Computed values

PBE+U run on Mn3Sc2O8 (Cmce) finished: lattice parameter a = 6.263 Å, lattice constant b = 11.79 Å, unit-cell edge length c = 8.170 Å
DFT-PBEsol run on Zn2SSe (R-3m) finished: V/N = 17.1 Å³ per atom
MACE-MPA-0 (machine-learned potential) run on Ta2LiAgO6 (R3) finished: V/N = 11.9 Å³ per atom
PET-MAD-S 1.6 (machine-learned potential) run on magnesium tin nitride (MgSnN2) (R3m), same cell size and shape as MgGeN2 finished: lowest zone-center optical phonon frequency (negative if imaginary) = 97.09 cm⁻¹
rigid-ion Morse (force field) run on ZrFe2BaO6 (P4/mmm) finished: lowest zone-center optical phonon frequency (negative if imaginary) = -184.5 cm⁻¹
SevenNet-l3i5 (machine-learned potential) run on MoV3O8 (C2/m) (remark: without LO-TO splitting) finished: highest optical phonon frequency at Γ = 793 cm⁻¹
RPBE run on In2PAs (Pmn2_1), ε_[100] = -1%, uniaxial finished: calculated bandgap = 0.00 eV
DFT-HSE06 run on FeSO4 (Cmcm), on the lattice of FeSeO4 finished: largest local spin magnetic moment μ_spin = 3.634 Bohr magnetons; vs expt.: unstrained FeSO4 (orthorhombic, Cmcm): ordered moment 4.1 μB (for Fe, 4.2 K)
PET-OMat-S (machine-learned potential) run on NiPtGeSi (P2_1), uniaxial ε_[100] = -2.25%, ε_⊥ = 0 finished: E_strained − E_unstrained = 5.057 meV/atom, applied uniaxial stress (σ > 0 for tension) = -5.085 GPa
DFT-PBEsol run on Zr3O (R-3c) finished: DOS(E_F) = 0.401 states/eV per atom
PBE0 run on luzonite-type Ga3InAs4 finished: calculated bandgap = 1.21 eV; vs expt.: In0.25Ga0.75As (alloy, F-43m): band gap 1.18 eV (film, strained on GaAs, optical measurement)
DFT-PBEsol run on rock-salt lead monosulfide, ε_[001] = -1.2%, uniaxial finished: lowest zone-center optical phonon frequency (negative if imaginary) = 75.20 cm⁻¹